Compound, System, Functional, Remark, "Adsorption energy of the intact molecule, negative when bound [eV]"
clean (110) surface of tungsten, "HfCl4 adsorbed on a full inhibitor layer of pentanenitrile (bound by BuCN → C5H8N* + ½ H2; 2.7 per nm²), less one molecule per cell,, simulation cell cross-section 1.48 nm²", r²SCAN+rVV10, not checked against measurements, -2.48
clean (110) surface of molybdenum, "tricarbonyl(trimethylenemethane)ruthenium adsorbed on a full inhibitor layer of bis(dimethylamino)dimethylsilane (bound by SiMe2(NMe2)2 → SiC6H17N2* + ½ H2; 2.0 per nm²), less one molecule per cell,, simulation cell cross-section 1.54 nm²", optB88-vdW//r²SCAN+rVV10, "not checked against measurements; the adsorbed molecule has taken so much charge that it has all but reacted; the inhibitors move aside, over an unknown barrier", -4.65
clean (111) surface of copper, "pentakis(dimethylamido)tantalum adsorbed on a full inhibitor layer of butanethiol (bound by BuSH → C4H9S* + ½ H2; 6.1 per nm²), simulation cell cross-section 1.48 nm²", optB88-vdW//r²SCAN+rVV10, not checked against measurements, -0.74
non-crystalline Si3N4 with 4.3 surface NH2 and 4.3 surface NH per square nanometer, "H2O adsorbed on a full inhibitor layer of pivalic acid (bound by tBuCOOH + NH2* → C5H9O2* + NH3; 3.4 per nm²), simulation cell cross-section 1.16 nm²", ωB97M-V//r²SCAN+rVV10, r2SCAN+rVV10 missed its lab check on layers' densities and losses; one patch of a glass that a learned potential made; the slab has a lower form, -0.42
a-SiO2 slab with 4.1 surface OH per nm², "AlCl3 adsorbed on a full inhibitor layer of (dimethylamino)trimethylsilane (bound by SiMe3(NMe2) + H* → SiC3H9* + C2H7N; 2.8 per nm²), less one molecule per cell,, simulation cell cross-section 1.45 nm²", ωB97M-V//r²SCAN+rVV10, not checked against measurements; one patch of a glass that a learned potential made; the slab has a lower form, -1.50
clean TiN(100), "WCl5 adsorbed on a full inhibitor layer of aniline (bound by aniline → C6H6N* + ½ H2; 4.5 per nm²), less one molecule per cell,, simulation cell cross-section 1.78 nm²", r²SCAN+rVV10, "not checked against measurements; the adsorbed precursor is ionized, so this holds only at about one per cell", -1.09
a-TiO2 slab with 4.1 surface OH per nm², "tetrakis(dimethylamido)titanium adsorbed on a full inhibitor layer of bis(dimethylamino)dimethylsilane (bound by SiMe2(NMe2)2 + H* → SiC4H12N* + C2H7N; 2.0 per nm²), simulation cell cross-section 1.46 nm²", rev-vdW-DF2//r²SCAN+rVV10, not checked against measurements; one patch of a glass that a learned potential made, -0.77
a-Al2O3 slab with 7.2 surface OH per nm², "phenylphosphonic acid adsorbed, simulation cell cross-section 1.11 nm²", rev-vdW-DF2//r²SCAN+rVV10, not checked against measurements; includes a surface proton's move; one patch of a glass that a learned potential made; the slab has a lower form, -2.33
"NH2/OH/NH-terminated amorphous Si2N2O (1.7, 3.4 and 3.4 groups/nm², respectively)", "MoCl5 adsorbed on a full inhibitor layer of (dimethylamino)trimethylsilane (bound by SiMe3(NMe2) + H* → SiC3H9* + C2H7N; 2.5 per nm²), less one molecule per cell,, simulation cell cross-section 1.18 nm²", HSE06-D3(BJ)//r²SCAN+rVV10, not checked against measurements; its electronic state is in doubt; one patch of a glass that a learned potential made; the slab has a lower form, -0.75
hydroxylated monoclinic ZrO2 (-111) surface with a bridging OH density of 4.5 nm⁻², "MoCl5 adsorbed on a full inhibitor layer of butanethiol (bound by BuSH + OH* → C4H9S* + H2O; 3.0 per nm²), less one molecule per cell,, simulation cell cross-section 1.33 nm²", r²SCAN+rVV10, not checked against measurements, -2.29
amorphous HfO2 with 6.7 OH per nm², "tetrakis(dimethylamido)hafnium adsorbed on a full inhibitor layer of 1,2,4-triazole (bound by triazole + OH* → C2H2N3* + H2O; 4.2 per nm²), 1.19 nm² cell", ωB97M-V//r²SCAN+rVV10, not checked against measurements; one patch of a glass that a learned potential made, -1.46
clean (0001) surface of ruthenium, "tricarbonyl(2,3-dimethylbutadiene)ruthenium adsorbed on a full inhibitor layer of butylphosphonic acid (bound by BuPO3H2 → PC4H10O3* + ½ H2; 5.7 per nm²), less one molecule per cell,, simulation cell cross-section 1.57 nm²", rev-vdW-DF2//r²SCAN+rVV10, not checked against measurements; the reference layer relaxed to a lower form, -0.36
a-Ta2O5 slab with 4.7 surface OH per nm², "MoCl5 adsorbed on a full inhibitor layer of ethanol (bound by EtOH + OH* → C2H5O* + H2O; 4.7 per nm²), simulation cell cross-section 1.27 nm²", rev-vdW-DF2//r²SCAN+rVV10, not checked against measurements; it binds more strongly between the inhibitors; one patch of a glass that a learned potential made; the slab has a lower form, -0.47
clean (0001) surface of cobalt, "HfCl4 adsorbed on a full inhibitor layer of ethanol (bound by EtOH → C2H5O* + ½ H2; 5.4 per nm²), simulation cell cross-section 1.47 nm²", rev-vdW-DF2//r²SCAN+rVV10, not checked against measurements; it binds more strongly between the inhibitors, -0.32
clean (111) surface of platinum, "MoCl5 adsorbed on a full inhibitor layer of aniline (bound by aniline → aniline*; 1.8 per nm²), less one molecule per cell,, simulation cell cross-section 1.67 nm²", r²SCAN+rVV10, not checked against measurements, -3.80
"NH2/NH3-terminated AlN(0001), with NH2 on 3/4 and NH3 on 1/4 of the topmost Al atoms", "bis(2,4-dimethylpentadienyl)ruthenium adsorbed, simulation cell cross-section 1.00 nm²", optB88-vdW//r²SCAN+rVV10, not checked against measurements; the polar slab has an unscreened field, -0.87
"disordered RuO2 layer on Ru(0001), with 3.8 OH per nm² (a model of ruthenium's native oxide)", "WF6 adsorbed, simulation cell cross-section 1.57 nm²", RPBE//r²SCAN+rVV10, not checked against measurements; includes a rearrangement of the surface; its electronic state is in doubt; one patch of a glass that a learned potential made, 0.47